the reaction HCOOH* → HCOO* + H* on Ir(100); harmonic transition-state theory on RPBE//rev-vdW-DF2; log10 of the forward rate constant in s⁻¹ (200 °C): 10.6; log10 of the forward rate constant in s⁻¹ (300 °C): 11.0; log10 of the forward rate constant in s⁻¹ (400 °C): 11.3; log10 of the backward rate constant in s⁻¹ (300 °C, per site at unit coverages): 5.6; log10 of the reaction probability per collision from the gas (300 °C): -4.0
clean InN(0001) surface with indium adatoms in a (2×2) arrangement, neutral P atom on N's site, 1.30 nm² surface cell; r²SCAN+rVV10 (remark: this method missed its lab check; includes a rearrangement of the surface); segregation energy from the sixth atomic layer to the fourth atomic layer (negative if favourable): -0.19 eV
N diffusion along the coincidence interface of Ru(0001) with N-terminated TiN(111), matched at 16:13 surface cells, rotated by 13.9°, TiN strained by 0.3% and 0.3%; DFT-PBEsol (remark: the same calculation in r2SCAN missed its lab check; an idealized interface); energy of the substitutional N above the most stable state of N there: 0.54 eV
RhSi (rhodium silicide) (Pnma), isolated 1.91 nm thick (001) slab, 24 atomic layers thick, terminated on each side by Si 0.93 Å above the next Rh plane before relaxation, current in the [100] direction at 300 K; PBEsol + non-self-consistent spin-orbit coupling on rescaled r²SCAN geometries (remark: not checked against measurements); ballistic conductance per width (Fermi level shifted by -0.2 eV): 3.76 G₀/nm; ballistic conductance per width (Fermi level shifted by -0.1 eV): 2.33 G₀/nm; ballistic conductance per width (Fermi level shifted by +0.1 eV): 3.61 G₀/nm; ballistic conductance per width (Fermi level shifted by +0.2 eV): 4.57 G₀/nm
gallium zinc oxide (amorphous, 1 Ga per 5 Zn), O atom (neighbours Zn at 1.91 Å (which has 4 O), Zn at 1.99 Å (4 O), Zn at 2.02 Å (4 O), Zn at 2.49 Å (5 O)), no defects, quench #7, broadening = 1 eV, energy calibrated to expt. ZnO peak; r²SCAN with a full core hole (remark: not checked against measurements; a learned potential made the glass); peak cross-section of the O K-edge absorption (1st of 3 peaks): 1.02 Mb; peak cross-section of the O K-edge absorption (2nd of 3 peaks): 0.68 Mb; peak cross-section of the O K-edge absorption (3rd of 3 peaks): 0.53 Mb
a single Ag adatom on bare RuO2(110); RPBE (remark: the same calculation in r2SCAN+rVV10 missed its lab check on barriers; the search for paths was incomplete; the slab's magnetism may be an artefact); hopping diffusion barrier in the easiest direction: 0.079 eV; hopping diffusion barrier in the second easiest direction: 0.312 eV
indium zinc oxide (amorphous, 1 In per 2 Zn), Zn atom (bonded to 4 O; 3.90 Å from the defect) at an O vacancy (charge 0; the missing O was bonded to 2 In and 1 Zn; nearest metals In at 1.6 Å, Zn at 1.6 Å, In at 2.1 Å, Zn at 2.9 Å and Zn at 3.2 Å); LAK on r²SCAN geometries (remark: such values missed their lab check; a learned potential made the glass); quadrupole coupling C_Q of ⁶⁷Zn: -15.5 MHz
reaction RhCp(CO)2* → Rh(cyclo[CCHCHCHCH])(CO)2* + H* on Rh(211) precovered with 7.9 O per nm², surface cell area 1.78 nm²; harmonic transition-state theory on RPBE//rev-vdW-DF2 (remark: the layer rearranges into a higher form than its reference, and a lower one may exist; may be too fast, as any rise to the separated fragments isn't counted); log10 of the reaction probability per collision from the gas (300 °C, if the layer doesn't block it): -18.1
initially bare TiN(100), then modified (added O: 16.8 per nm²), recoil ejection of O from the surface, kick along the outward normal to the O atom, which has 2 O-Ti bonds to the surface and lies 3.24 Å below the highest atom, 0.71 nm² cell at 0 K, one trajectory after a recoil of 10.56 eV; r²SCAN molecular dynamics; rise of the O (at 59.4 fs): 3.50 Å; rise of the O (at 74.39 fs): 4.02 Å; rise of the O (at 89.49 fs): 4.54 Å
Ta(CH3O)(CH3)3Cl···CH3OH precursor complex on the gas-phase protolysis pathway to Ta(CH3O)2(CH3)3 + HCl, total electron spin 0; ωB97X-D3(BJ); entropy at 298 K and 1 bar relative to the separated reactants: -161.8 J/(mol K); total Hirshfeld charge on the first reactant's atoms: -0.16 e
Bi in bcc Mo at the Σ = 3 symmetric tilt boundary, GB plane (111), rotation axis [1-10], Mo substitutional site, 1.9 Å off the boundary plane, 1 solute/0.69 nm²; DFT-r2SCAN (remark: this method missed its lab check); segregation energy from a substitutional site in bulk Mo (negative if bound): -1.21 eV
Si-C bond rupture in the Si(OH)3-CF3 model cluster by HF(aq), representing a pristine or plasma-processed low-k film, 3 added explicit waters, c(etchant) = 1 mol/L, along the associative path; ωB97M-V/SMD//B3LYP-D4 (remark: this method missed its lab check; the change with temperature is unreliable); Gibbs energy barrier at 80 °C (largest rise from the reactants or any minimum reached first): 88.2 kJ/mol; log10 of the Eyring rate per bond in s⁻¹ (80 °C, 1 mol/L of etchant): -0.2